CaAgIn<sub>2</sub> (R3m)
functional: GGA-PBEsol
Θ<sub>D</sub> (elastic): 200.7 K

YScSe2 (R-3m)
functional: GGA-PBEsol
Θ<sub>D</sub> (elastic): 313.6 K

ZnHgSnGeP4 (I-4)
functional: SG4
Θ<sub>D</sub> (elastic): 315.8 K

WV<sub>2</sub>Si<sub>6</sub> (C222)
functional: GGA-PBEsol
Θ<sub>D</sub> (elastic): 700.8 K

ScIn2N3 (P-3m1)
functional: SOGGA
Θ<sub>D</sub> (elastic): 567.0 K

RbNa2AgS2 (Pnnm)
functional: SevenNet-l3i5 (machine-learned potential)
remark: doubtful: it relaxed to a cell whose proportions differ from the given one's by over 8%
Θ<sub>D</sub> (elastic): 148.3 K

CdHgZn<sub>2</sub>Te<sub>4</sub> (P-42m)
functional: GGA-PBEsol
Θ<sub>D</sub> (elastic): 179.1 K

CaTaO<sub>3</sub> (P4/mbm)
functional: N12
Θ<sub>D</sub> (elastic): 479.6 K

L12 Co<sub>3</sub>Pt
functional: AM05
Θ<sub>D</sub> (elastic): 437.2 K

Ba2SrCl6 (P-62m)
functional: GGA-PBEsol
Θ<sub>D</sub> (elastic): 236.1 K

gallium monophosphide (P4<sub>2</sub>/mnm)
functional: r²SCAN
Θ<sub>D</sub> (elastic): 393.3 K
experiment: GaP (zincblende, F-43m): Debye temperature 450 K

NaMg<sub>2</sub>AlTe<sub>4</sub> (I-42m)
functional: GGA-PBEsol
Θ<sub>D</sub> (elastic): 159.2 K

ZnAlBS<sub>4</sub> (I-4)
functional: LDA
Θ<sub>D</sub> (elastic): 436.1 K

Ta<sub>5</sub>Ru (Cmmm)
functional: GGA-PBEsol
Θ<sub>D</sub> (elastic): 279.6 K

Ca2HgF6 (Immm)
functional: GGA-PBEsol
Θ<sub>D</sub> (elastic): 343.4 K

Ca<sub>2</sub>MgS<sub>3</sub> (P-3m1)
functional: vdW-DF3-opt2
Θ<sub>D</sub> (elastic): 481.4 K